With HSE06, we obtain for a C dangling bond (backed by three Si, a C adatom over a second-layer C) with added Cl near the interface of SiO2 on the polar faces of 4H-SiC (0.4 Å into a-SiO<sub>2</sub> from interface 1, SiO<sub>2</sub>/4H-SiC(0001) (Si face)) (remark: one site in one model; a metastable level; a lower structure may be missing; a nearby site is lower; a lower state of another sort isn't counted; this method missed its lab check) an E(+1/0) − E<sub>V</sub> in terms of the 4H-SiC valence band edge of 0.12 eV.
Calculations on a near-interfacial C_i defect in the Al<sub>2</sub>O<sub>3</sub>-on-4H-SiC(0001) structure (d = 0.6 Å into a-Al<sub>2</sub>O<sub>3</sub>, interface 2 (4H-SiC C face, (000-1)), 1C+1O bonded at charge +2, 1Al+1C+1O bonded at charge -4) with r²SCAN (remark: one site in one model; a metastable level in HSE06; the same calculation in HSE06 missed its lab check) yield an E(+2/+1) − E<sub>V</sub> in terms of the 4H-SiC valence band edge of 0.34 eV.